Tb-substituted polar orthorhombic Hf0.5Zr0.5O2 with Tb on 18.8% of cation sites and 4.69% of the O sites vacant to compensate it, stress-free, one quasi-random Hf13Zr13Tb6O61 cell; r2SCAN+rVV10 (remark: the polar phase is strongly distorted; a more distorted form of the stress-free polar phase is lower); mean Bader charge of Tb 2.20 e; mean Bader charge of Hf 2.72 e; mean Bader charge of Zr 2.67 e; mean Bader charge of O -1.37 e